DFT-r2SCAN predicts that MoO$_{3}$ (molybdenum trioxide) (space group P6$_{3}$/m, No. 176) has a G-modulus of 27 GPa and an E of 67 GPa.

DFT-r2SCAN predicts that Tc5Si3 (space group Pbam) (remark: the magnetic order is undecided) has a magnetic moment per atom of 0.00 μB per atom.

Meep, on r2SCAN gives W$_{4}$Fe$_{5}$B$_{6}$ (space group P4/mbm, No. 127) (gap: HSE06) a reticle-induced offset in best focus between two pitches of 5.5 nm and a contrast for dense lines and spaces on the mask of 95.6 %.

DFT-HSE06 gives Li$_{3}$LuAt$_{6}$ (space group C2/m, No. 12) a calculated bandgap of 3.65 eV.

r2SCAN with the gap of HSE06, with independent particles predicts that BiAuO$_{3}$ (space group Pbcm, No. 57) has a maximum refractive index over all polarization directions at a wavelength of 633 nm of 2.91.

DFT-HSE06 gives Be$_{2}$Si$_{2}$C$_{3}$ (space group I$\bar{4}$m2, No. 119) a magnetic moment per atom of 0.00 μB per atom.

r2SCAN+rVV10, for the best-conducting or the mean polarisation predicts that MgZr$_{2}$N$_{3}$ (space group Immm, No. 71) has a first plasmon energy E$_{p}$ (best-conducting or mean polarisation) of 2.15 eV.

r2SCAN+rVV10 predicts that Po$_{3}$Se$_{4}$ (space group P2/c, No. 13) has a ΔE$_{f}$ of 0.02 eV atom⁻¹.